ordered ZrSb0.5P0.5 in P6_3/mmc, #194, Sc substitutional on Zr, substituted fraction x = 1/16
functional: AM05
remark: doubtful: it includes the strain energy of another functional's geometry
substitution energy E_sub: 0.04 eV

HfPdAgIn in F-43m, Zn substituting for In, 1 in 8
functional: MS0
remark: doubtful: it includes the strain energy of another functional's geometry
substitution energy E_sub: 0.34 eV

TiPt4Se5Te5 in P3m1, #156, S substitutional on Te (site 2 of 5), substituted fraction x = 1/15
functional: r2SCAN+D3(BJ)
substitution energy E_sub: -0.20 eV

rocksalt GaN in Fm-3m, #225, Ta substitutional on Ga, substituted fraction x = 1/27
functional: hybrid DFT (HSE06)
remark: doubtful: it includes the strain energy of another functional's geometry
substitution energy E_sub: 0.34 eV

Ba2TiRuO6 in P4/mmm, #123, F substitutional on O (next to 2 Ru), substituted fraction x = 1/18
functional: SevenNet-l3i5 (machine-learned potential)
substitution energy E_sub: -1.06 eV

Heusler ZrAu2In, Pt substitutional on Au, substituted fraction x = 1/16
functional: DFT (PBEsol)
remark: doubtful
substitution energy E_sub: -0.82 eV

SrRhCoSi2 in I-4m2, Ni substituting for Si, 1 in 10
functional: r2SCAN+rVV10
substitution energy E_sub: 2.32 eV

Ba2IrPt3Ge4 in P-4m2, #115, Cs substitutional on Ba, substituted fraction x = 1/8
functional: hybrid DFT (HSE06)
substitution energy E_sub: 2.90 eV

Ni3In in Pm-3m, Pt substituting for Ni, 1 in 24
functional: optPBE-vdW
remark: doubtful: it includes the strain energy of another functional's geometry
substitution energy E_sub: -0.50 eV

hP12-WB2 in P6_3/mmc, #194, Ge substitutional on W, substituted fraction x = 1/16
functional: DFT (PBEsol)
substitution energy E_sub: 4.29 eV

InGa3As4 in Pm, Al substituting for Ga (site 1 of 3), 1 in 12
functional: DFT (PBEsol)
substitution energy E_sub: -0.26 eV

KCdCl3 in Imma, #74, Ga substitutional on Cd, substituted fraction x = 1/6
functional: hybrid DFT (HSE06)
substitution energy E_sub: 1.39 eV

Ta2CN in P-6m2, #187, S substitutional on C, substituted fraction x = 1/8
functional: MS-B86bl
remark: doubtful: it includes the strain energy of another functional's geometry
substitution energy E_sub: -0.77 eV

MgTiPd in P4/nmm, #129, Nb substitutional on Ti, substituted fraction x = 1/8
functional: DFT (r2SCAN)
substitution energy E_sub: 0.36 eV

TaMo3Se8 in Pm, #6, Fe substitutional on Mo (site 3 of 3), substituted fraction x = 1/6
functional: BEEF-vdW
remark: doubtful: it includes the strain energy of another functional's geometry
substitution energy E_sub: 1.31 eV

CaRuPtSi2 in I-4m2, #119, Ge substitutional on Si, substituted fraction x = 1/10
functional: optB88-vdW
remark: doubtful: it includes the strain energy of another functional's geometry
substitution energy E_sub: 0.56 eV